Simulation summary

bare NiAl(110), surface Al atom (bonded to 6 Ni and 4 Al, and to Mo of the adsorbate; 0.1 Å above the adsorbate-free surface's top heavy atom; one of 2 alike) beside reacted Mo(CO)6 (split into C5MoO5 (on Al and Ni) and CO (on Ni)), coverage 1.08 per nm² by r²SCAN+rVV10 (remark: other products may be lower) => minimum Al–Ni bond length 2.47 Å, longest Al-Ni bond distance 2.60 Å, d$_{min}$(Al–Al) 2.87 Å, longest Al–Al bond 2.99 Å, Al–Mo(ads) bond length 3.05 Å